First-principles data

compound	functional	remark	result
amorphous Al2O3 with a crystalline HfZrN2 overlayer, with 7 interfacial O atoms per nm²	r²SCAN	a learned potential made the glass; this method failed its lab check	gate electrode EWF 4.612 eV
amorphous HfO2 with a largely disordered Al3Pb overlayer, with 7 interfacial O atoms per nm²	r²SCAN	a learned potential made the glass; this method failed its lab check	gate electrode EWF 3.520 eV
crystalline MgMo on amorphous ZrO2 with 2 O/nm² between them	r²SCAN	a learned potential made the glass; this method failed its lab check	gate electrode EWF 3.404 eV
amorphous ZrO2 with a crystalline ScVC2 overlayer, with 2 interfacial O atoms per nm²	r²SCAN	a learned potential made the glass; this method failed its lab check	gate electrode EWF 3.547 eV
amorphous HfO2 with a V overlayer	r²SCAN	a learned potential made the glass; this method failed a lab check: effective work function on HfO₂	gate electrode EWF 3.751 eV
largely disordered Y3Ir on amorphous Al2O3 with 2 O/nm² between them	r²SCAN	a learned potential made the glass; this method failed its lab check	gate electrode EWF 3.209 eV
amorphous SiO2 with a CoPt overlayer	r²SCAN	a learned potential made the glass	gate electrode EWF 4.824 eV; vacuum work function of the electrode cleaved from the insulator 4.994 eV; unrelaxed interfacial separation energy per unit area 0.586 J m-2
crystalline Ni3Ta on amorphous ZrO2 with 2 O/nm² between them	r²SCAN	a learned potential made the glass; this method failed its lab check	gate electrode EWF 4.126 eV
amorphous Al2O3 with a largely disordered V3Sr overlayer, with 7 interfacial O atoms per nm²	r²SCAN	a learned potential made the glass; this method failed its lab check	gate electrode EWF 2.918 eV
amorphous Al2O3 with a largely disordered Pb3Ti overlayer, with 2 interfacial O atoms per nm²	r²SCAN	a learned potential made the glass; this method failed its lab check	gate electrode EWF 3.911 eV
crystalline Ti3NbC4 on amorphous Al2O3	r²SCAN	a learned potential made the glass; this method failed its lab check	gate electrode EWF 4.622 eV
amorphous HfO2 with a crystalline HfNbN2 overlayer, with 4.5 interfacial O atoms per nm²	r²SCAN	a learned potential made the glass; this method failed its lab check	gate electrode EWF 4.420 eV
amorphous ZrO2 with a crystalline Nb3Be overlayer, with 7 interfacial O atoms per nm²	r²SCAN	a learned potential made the glass; this method failed its lab check	gate electrode EWF 3.837 eV
amorphous HfSiO4 with a crystalline Nb3ZrC4 overlayer, with 7 interfacial O atoms per nm²	r²SCAN	a learned potential made the glass; this method failed its lab check	gate electrode EWF 4.546 eV
W3La on amorphous SiO2	r²SCAN	a learned potential made the glass	gate electrode EWF 3.296 eV; vacuum work function of the electrode cleaved from the insulator 2.517 eV; unrelaxed interfacial separation energy per unit area 2.181 J m-2
amorphous HfSiO4 with a crystalline V3Al overlayer, with 4.5 interfacial O atoms per nm²	r²SCAN	a learned potential made the glass; this method failed its lab check	gate electrode EWF 4.227 eV
amorphous ZrO2 with an In3Ru overlayer	r²SCAN	a learned potential made the glass; this method failed a lab check: effective work function on HfO₂	gate electrode EWF 3.964 eV
NbPt on amorphous ZrO2	r²SCAN	a learned potential made the glass; this method failed a lab check: effective work function on HfO₂	gate electrode EWF 4.144 eV
amorphous ZrO2 with a crystalline TaC overlayer, with 7 interfacial O atoms per nm²	r²SCAN	a learned potential made the glass; this method failed its lab check	gate electrode EWF 3.746 eV
amorphous Al2O3 with a crystalline Ti3Ir overlayer, with 2 interfacial O atoms per nm²	r²SCAN	a learned potential made the glass; this method failed its lab check	gate electrode EWF 3.895 eV
amorphous HfO2 with a crystalline PtZn overlayer, with 4.5 interfacial O atoms per nm²	r²SCAN	a learned potential made the glass; this method failed its lab check	gate electrode EWF 5.316 eV
Co3In on amorphous ZrO2	r²SCAN	a learned potential made the glass; this method failed a lab check: effective work function on HfO₂	gate electrode EWF 4.106 eV
amorphous ZrO2 with a Zn3Mo overlayer	r²SCAN	a learned potential made the glass; this method failed a lab check: effective work function on HfO₂	gate electrode EWF 3.898 eV
crystalline ScWN2 on amorphous ZrO2 with 7 O/nm² between them	r²SCAN	a learned potential made the glass; this method failed its lab check	gate electrode EWF 4.652 eV